zinc blende GaAs (space group #216), tantalum dopant on a gallium site (Ta_Ga), charge state +2 by r2SCAN => Ta–As interatomic distance (4 closest As neighbours) 2.48 angstrom, Ta–As stretching force constant for the 4 nearest As neighbors 10.0 eV/Å²